1. Pd2GeO6 in C2/m, 2D slab, 1-layer: rVV10 ionization energy 8.1 eV